1. Mo(110), with half a layer of O in threefold hollows (2×1), C atom (bonded to H, N and 2 C; one of 2 alike) of intact adsorbed SiH3(NiPr2), coverage 0.89 per nm²: RPBE ΔSCF on r2SCAN+rVV10 geometries (remark: its lab check passed, but had no case like this; at best metastable, as a reacted form is lower; the hole is probably overscreened in this small cell) Fermi-referenced C 1s XPS binding energy calibrated to a single measured peak 286.20 eV
2. one added water molecule (whole or as two hydroxyls) in amorphous In-Ga-Zn oxide (In:Ga:Zn = 2:1:1), at a site beside a void where it rests at charge 0 as two hydroxyls, with O bonded to In at 2.15 Å, In at 2.18 Å, In at 2.45 Å, and O bonded to Zn at 1.95 Å, In at 2.11 Å, Fermi level at the conduction band minimum, against water vapour: HSE06 (relaxed in HSE06) (remark: a learned potential made the glass; not checked against measurements, and a related check on crystals missed; without dispersion; one site in one model) formation energy at charge 0 -0.64 eV
3. reaction AlH(N(CH3)2)* → Al(N(CH3)2)* + H* on Al-terminated Al3Ta(110): RPBE//rev-vdW-DF2 (remark: the top lies below the separated reactants or products) activation energy (Ea) relative to the adsorbed reactant state 0.72 eV
4. amorphous Al2O3 surface bearing 7.2 OH groups per nm², MoO2Cl2 adsorbed on a full inhibitor layer of ethanol (bound by EtOH + OH* → C2H5O* + H2O; 5.4 per nm²), less one molecule per cell,, 1.11 nm² periodic slab, gas held at 10 Pa: transition-state theory on r2SCAN+rVV10 (remark: not checked against measurements; one patch of a glass that a learned potential made; the slab has a lower form; with estimated vibrations) common logarithm of the fraction of sites occupied by the intact molecule at equilibrium at 400 °C, disregarding reactions -7.2
5. CH3N adsorbed on Cu(111): optB88-vdW//rev-vdW-DF2 (remark: the same calculation in rev-vdW-DF2 missed its lab check) formation energy relative to CH4(g), NH3(g) and H2(g) 1.48 eV
6. α-cristobalite SiO2(101) with 4.9 single silanols per nm², reaction O-H* + VO(OiPr)3 → O-VO(OiPr)2* + iPrOH (first ligand exchange), 1.63 nm² cell: r2SCAN+rVV10 length of the newly formed V-O bond in the product 1.79 angstrom
7. H-adsorbed RuAl(110) (θ = 12.0 H/nm², initially adsorbate-free surface), removal of one surface atom as AlH3(g), 1.00 nm^2 surface supercell: r2SCAN+rVV10 (remark: not checked against measurements; an upper bound; r2SCAN+rVV10's magnetism here may be an artefact) ΔE_removal at the most favorable site found, with any ligands drawn from the surface 6.86 eV
8. SiO2 on Si0.75Ge0.25(001) pseudomorphic to Si, Si dangling bond (backed by two Si and one Ge, a centre of the Pb family) near the interface, 0.9 Å into the Si0.75Ge0.25 from interface 1, total charge -1, reaction: Si-H + H in a bond of the channel → bare Si + H2: HISS + transition-state theory with a kT/h prefactor (remark: one path at one site in one model; the bonds that change differ from those named; the same calculation in HSE06 missed its lab check) log10(kf/s⁻¹) with zero-point energy correction at 125 °C 0.1, log10(kf/s⁻¹) with zero-point energy correction at 400 °C 5.6
9. (0001) surface of β-Si3N4 with NH2 and NH coverages of 6.0 and 6.0 nm⁻², Br atom (in Br3Hf; bonded to Hf; accepting an H bond from N; one of 3 alike) of the adsorbed product of the step N-H* + HfBr4 → N-HfBr3* + HBr, adsorbate coverage of 0.67 per nm²: HSE06 ΔSCF on r2SCAN+rVV10 geometries (remark: its lab check passed, but had no case like this; the product may have lower forms) Br 3d5/2 BE (vs. E_vac of the adsorbate-free surface, one-point calibration to experiment) 72.03 eV
10. I2* → 2 I* on Si-terminated IrSi(011) (b < a < c setting): r2SCAN+rVV10//rev-vdW-DF2 (remark: not checked against measurements) reaction energy relative to isolated adsorbed species, without coadsorbate interactions -1.94 eV
11. gas-phase reaction Zr(nBu)(NMe2)3 → ZrH(NMe2)3 + C4H8, C4H8: 1-butene: PBE0-D3(BJ) magnitude of the imaginary frequency at the transition state 272 cm⁻¹, interatomic distance between carbon and hydrogen in the transition state, for the bond that breaks 1.840 angstrom, interatomic distance between zirconium and carbon in the transition state, for the bond that breaks 2.591 angstrom, internuclear distance of the partially formed Zr-H bond in the activated complex 1.916 angstrom
12. the gas-phase dissociative ionization e⁻ + InCl2(NiPr2) → InCl(NiPr2) + Cl⁺ + 2 e⁻: B2GP-PLYP-D3(BJ)//ωB97X-D3(BJ) (remark: not checked against measurements) thermodynamic threshold (T = 0 K) 16.62 eV
13. SrTiO3 in its perovskite form, (001) film clamped to the lattice of BaSnO3, space group Ima2: DD-PBE0 on r2SCAN+rVV10 geometries (remark: not checked against measurements) theoretical E_gap 4.59 eV
14. pristine ruthenium (0001) substrate, I atom (bonded to 3 Ru of the surface; one of 4 alike) of reacted SiI4 (split into Si (on Ru) and 4 × I (on Ru)), adsorbate coverage of 0.99 per nm²: r2SCAN+rVV10 (remark: other products may be lower) shortest adsorbate–surface I–Ru distance 2.71 angstrom, max. I-Ru bond length (adsorbate-substrate) 2.76 angstrom, vertical distance above the highest heavy atom of the adsorbate-free surface 2.2 angstrom
15. the gas-phase insertion SiBr4 + SiCl2 → SiBr3SiBrCl2: transition-state theory with Eckart tunneling on ωB97M-V//ωB97X-D3(BJ) (remark: this method missed its lab check on rates; may be far slower at low pressure) log10 rate constant (cm3 molecule-1 s-1, 100 °C, high-P limit) -21.5, log10 rate constant (cm3 molecule-1 s-1, 200 °C, high-P limit) -20.1, log10 rate constant (cm3 molecule-1 s-1, 300 °C, high-P limit) -19.2, log10 rate constant (cm3 molecule-1 s-1, 400 °C, high-P limit) -18.5
16. CF3COOH on clean CoSi2(111) with a Si-Co-Si trilayer termination, coverage 0.91 per nm², reacted: split into OH (on Co and Si) and C2OF3 (on Co and Si), 1 C-O bond opened: rev-vdW-DF2 (remark: not checked against measurements; other products may be lower) reactive chemisorption energy, gas-phase reference (negative = exothermic) -1.70 eV